Simulation summary

| Formula | Space group | Method | Nearest-neighbor distance averaged over Ga atoms [Å] |
|---|---|---|---|
| Ga5NPAs3 | Cm | r2SCAN | 2.158 |